DFT results

Calculations on an ordered monolayer of the carboxylic acid C12H25NO2 (R-COOH → RCOO* + H*, R = 11-aminoundecyl, H* on a surface anion) on bare monoclinic ZrO2(-111) (4.51 molecules per nm², 2 per cell) with rev-vdW-DF2 (remark: this kind of calculation missed its lab check) yield a monolayer thickness (top atom of the uncoated surface to top atom of the molecules, excluding H) of 13.1 Å. Calculations on the recoil ejection of H from the surface of 4H-SiC(0001), with one OH on each top Si atom (0.98 nm² slab at 0 K, outermost H with 1 bond to substrate O, launched at 6.218 eV along the outward normal, single run) with r²SCAN molecular dynamics yield an out-of-plane kinetic energy of the hydrogen atom at 1.63 fs of 4.57 eV, an out-of-plane kinetic energy of the hydrogen atom at 3.71 fs of 1.79 eV, an out-of-plane kinetic energy of the hydrogen atom at 8.23 fs of 0.24 eV, an out-of-plane kinetic energy of the hydrogen atom at 16.05 fs of 0.22 eV, an out-of-plane kinetic energy of the hydrogen atom at 23.72 fs of 0.21 eV and an out-of-plane kinetic energy of the hydrogen atom at 32.22 fs of 0.19 eV.